First-principles data

## I6 In1 La1 Rb2 (space group R3), at 1 GPa
DFT (LDA) results
theoretical smallest direct gap: 2.278 eV